First-principles data

r²SCAN predicts that CaMg$_{3}$Zn$_{8}$ (P3m1) has an elastic constant (C11) of 119 GPa, an elastic constant (C12) of 51.8 GPa, an elastic constant (C13) of 33.9 GPa, an elastic constant (C33) of 138 GPa, an elastic constant (C44) of 33.7 GPa and an elastic constant (C14) of -2.0 GPa.
r²SCAN gives CoPTa$_{4}$ (I422) a mean interband ε2 from 800 to 2500 nm of 44.
r²SCAN predicts that Ca4Ni4Sn3 (Cmcm) has a theoretical band gap of 0.0 eV.
r²SCAN gives BaGe$_{2}$Pd (Pmmn) an elastic constant (C44) of 34.4 GPa, an elastic constant (C55) of 4.5 GPa and an elastic constant (C66) of 43.0 GPa.
r²SCAN predicts that F$_{9}$InNa$_{2}$Rb$_{3}$ (P-3m1) has a theoretical band gap of 0.0 eV.
r²SCAN gives BiCa$_{2}$InO$_{6}$ (R-3) an energy of formation of -2.1 eV/atom.
r²SCAN gives RhSiZr$_{4}$ (P4/mcc) an interband ε2 (0.5 eV) of 89, an interband ε2 (0.75 eV) of 61, an interband ε2 (1 eV) of 44, an interband ε2 (1.25 eV) of 35, an interband ε2 (1.5 eV) of 31 and an interband ε2 (2 eV) of 22.
HSE06 gives potassium iodate (R3c) a theoretical least direct gap of 4.08 eV, a theoretical band gap with spin-orbit coupling of 3.85 eV and a theoretical least direct gap with spin-orbit coupling of 3.85 eV. Experimentally, KIO3 (P1) has an optical gap of 4.02 eV (single crystal, 298 K, optical absorption edge).
r²SCAN predicts that As$_{2}$C$_{2}$CrTi$_{3}$ (P3m1) has a mean Bader basin volume (Ti) of 8.9 Å³, a mean Bader basin volume (Cr) of 9.3 Å³, a mean Bader basin volume (C) of 13.1 Å³ and a mean Bader basin volume (As) of 20.5 Å³.
r²SCAN predicts that AgNi$_{2}$Pt$_{3}$ (P4/mmm) has a mean Bader charge (Ni) of 0.48 e, a mean Bader charge (Pt) of -0.39 e and a mean Bader charge (Ag) of 0.22 e.
r²SCAN gives Ru$_{3}$Si (P4/mmm) an interband ε2 (0.5 eV) of 70, an interband ε2 (0.75 eV) of 60, an interband ε2 (1 eV) of 61, an interband ε2 (1.25 eV) of 54, an interband ε2 (1.5 eV) of 46 and an interband ε2 (2 eV) of 25.
r²SCAN predicts that O$_{2}$Sc$_{3}$Se$_{2}$ (C2/m) has a resistivity times mean free path along worst axis of 50.5 ×10⁻¹⁶ Ω m².
r²SCAN gives Ca2AgGe2 (C2/m) a nearest neighbours (Ge–Ge) of 2.48 Å, a nearest neighbours (Ag–Ge) of 2.63 Å and a nearest neighbours (Ca–Ge) of 3.10 Å.
r²SCAN predicts that Ca$_{2}$N$_{5}$W$_{2}$ (C2/m) has a colour CIELAB (L*) of 56, a colour CIELAB (a*) of 7, a colour CIELAB (b*) of -1 and a colour CIELAB (C*) of 7.
r2SCAN shifted to the HSE06 gap predicts that CKO$_{3}$Rb (C2/c) has a refractive index at long wavelengths of 1.55, an electronic permittivity of 2.40, a refractive index at 589 nm of 1.56, a birefringence at long wavelengths of 0.109, a birefringence at 589 nm of 0.115 and a Abbe number of 67.
r2SCAN+U predicts that Sr2FeO3F (P4/nmm) has a distance to the next valence band of its spin of 0.00 eV.
r²SCAN predicts that TbRh2Si2 (I4/mmm) has a width of hyperbolic range of 0.00 eV and a mean interband ε2 from 800 to 2500 nm of 32.
r2SCAN+rVV10 predicts that C28H26N4O6 (P-1) has an energy of formation of -0.1 eV/atom.
r²SCAN gives GaK$_{4}$O$_{8}$Sc$_{3}$ (R-3m) an energy above hull of 65 meV/atom, a cohesive energy of 5.28 eV/atom and a density of 3.82 g/cm³.
r²SCAN gives B$_{4}$Mo$_{2}$TaV (Amm2) a volume of 10 Å³/atom.
r2SCAN shifted to the HSE06 gap predicts that NaO$_{10}$Te$_{4}$Y (P4$_{2}$/nbc) has an onset of direct absorption at 1 per μm of 4.54 eV, a theoretical onset above band gap of 0.04 eV, an onset of direct absorption at 10 per μm of 5.10 eV, a direct absorption at 589 nm of 0.00 per μm and an efficiency of an ideal solar cell 0.5 μm thick by direct absorption of 0.0 %.
r²SCAN predicts that CHfSnTi (P-3m1) has a colour CIELAB (L*) of 75, a colour CIELAB (a*) of -1, a colour CIELAB (b*) of 0.00 and a colour CIELAB (C*) of 1.
r2SCAN+rVV10 shifted to the HSE06 gap predicts that C$_{17}$H$_{17}$NO$_{2}$S (P2$_{1}$) has a refractive index at long wavelengths of 1.82, an electronic permittivity of 3.30, a refractive index at 589 nm of 1.87, a birefringence at long wavelengths of 0.090, a birefringence at 589 nm of 0.101 and a Abbe number of 23.
r2SCAN+rVV10 gives CoSnSe3 (P21/m) a states at the Fermi level per eV per atom of its element (Co 3d) of 0.44, a states at the Fermi level per eV per atom of its element (Sn 5s) of 0.21, a states at the Fermi level per eV per atom of its element (Sn 5p) of 0.18 and a states at the Fermi level per eV per atom of its element (Se 4p) of 0.22.
r2SCAN+rVV10 predicts that PaSc$_{2}$Se$_{6}$Tl$_{2}$ (C2/m) has a sizes of spin moments (with spin-orbit coupling, Pa) of 0.85 μB.
r²SCAN gives Cu$_{3}$Sc$_{2}$ (Fdd2) a nearest neighbours (Cu–Cu) of 2.41 Å and a nearest neighbours (Sc–Cu) of 2.69 Å.
r²SCAN predicts that HfAgSi (P-6m2) has a plasma frequency of 2.93 eV, a rms Fermi velocity of 3.35 ×10⁵ m/s, a resistivity times mean free path of 20.9 ×10⁻¹⁶ Ω m², a lowest plasma frequency of 2.62 eV, a highest plasma frequency of 3.46 eV and a resistivity times mean free path along best axis of 13.0 ×10⁻¹⁶ Ω m².
r²SCAN gives CaAu6In5 (C2/m) an electrons per atom (filled shells, Au 5d) of 9.7, a band centre from the Fermi level (filled shells, Au 5d) of -4.73 eV, an electrons per atom (filled shells, In 5s) of 1.4, a band centre from the Fermi level (filled shells, In 5s) of -5.40 eV, an electrons per atom (filled shells, In 5p) of 2.1 and a band centre from the Fermi level (filled shells, In 5p) of -3.57 eV.
r²SCAN predicts that AlInSc$_{2}$ (Cmmm) has a mean interband ε2 from 800 to 2500 nm of 24.
r2SCAN+rVV10 gives KAgTcBr6 (P-31c) a distance to the next valence band of its spin of 0.00 eV.
r2SCAN+rVV10 predicts that C6H6MnO6S (Pnma) has a hole mass (along c) of 33 m_e.
HSE06 predicts that Cs6MgCl8 (Fm-3m) has a theoretical least direct gap of 5.54 eV and a theoretical band gap with spin-orbit coupling of 5.43 eV.